Simulation summary

With LC-ωPBE-D3(BJ)/SMD//B3LYP-D4, we obtain for Ti–O bond cleavage in Ti(OH)2F-OTi(OH)3 (a cluster model of TiO2) by HF together with H3O⁺ in aqueous solution (3 further explicit waters, etchant at 1 mol/L, its parts already together, a path on which the metal first binds the new group) (remark: this method missed its lab check; includes the metal's uptake of water; the metal may hold too few waters; forms with a further bridge, which can be much lower, were left out) a ΔG(separated reactants → reactant complex) at 25 °C of -0.3 kJ/mol, a free energy of intermediate 1 (bond not yet cleaved, new ligand other than water bound to the metal) at 25 °C with respect to the separated reactants of -63.8 kJ/mol, a Gibbs free energy change from the isolated reactants to the second transition state (hydrogen transfer) at 25 °C of -29.7 kJ/mol, a ΔG of the second intermediate vs. separated reactants (bond intact, new ligand other than H2O on the metal, 25 °C) of -42.4 kJ/mol, a Gibbs free energy of TS3 (Ti-O bond cleavage) relative to the separated reactants at 25 °C of -7.7 kJ/mol and a Gibbs energy ΔG of the post-reactive complex relative to the reactants at infinite separation (25 °C) of -27.1 kJ/mol.